First-principles data

PBEsol predicts that LiWN2 (P63/mmc) has a crystal density of 9.59 g/cm³, a ΔE vs. competing phases of 104 meV per atom and an electronic density of states at the Fermi level N(EF) of 0.66 per eV per atom.